Computed values

Within PBEsol+D3, As8Ge2PbSnZn4 (C2, no. 5) is found to have an alloy formation enthalpy from the I-4 parent compounds Zn2SnGeAs4 and Zn2PbGeAs4 of 0.703 meV/atom.